First-principles data

Crystal	Symmetry	Case	Method	Remark	Smallest-magnitude principal component of A(²⁷Al) [MHz]	Principal ²⁷Al hyperfine coupling of second-largest magnitude [MHz]	Principal ²⁷Al hyperfine coupling of largest magnitude [MHz]
wurtzite AlN	P6₃mc, No. 186	point defect N_Al, charge -3, spin 1/2, about C1 symmetry, nucleus: Al with 5 N at 1.83 to 2.17 Å, 1.97 Å from the atom with the most spin	HSE06	the isotropic part lacks core polarization	-12.5	-13.9	-14.1
theta-Al₂O₃	-	point defect V_Al, charge +1, spin 1, on the Al site with 4 O at a mean 1.77 Å, about C1 symmetry, nucleus: Al with 6 O at 1.84 to 2.00 Å, 1.89 Å from the atom with the most spin, mean of 2 alike	HSE06	the state is in doubt; the isotropic part lacks core polarization	-10.9	-12.6	-12.7